Calculated properties

In4GaAlN6 [P3m1] by BLYP (remark: doubtful: it includes the strain energy of another functional's geometry) => formation energy from the elements -0.11 eV per atom
HgPb₄S₃Se₂ [I4mm, tetragonal] by HSE06 => formation energy from the elements -0.46 eV per atom
Al₂Ru₄TaTi [P4/mmm, tetragonal] by PET-OMAD-S (machine-learned potential) => formation energy from the elements -0.76 eV per atom
Al₄CuIr₃ [P4/mmm, tetragonal] by r²SCAN => formation energy from the elements -0.84 eV per atom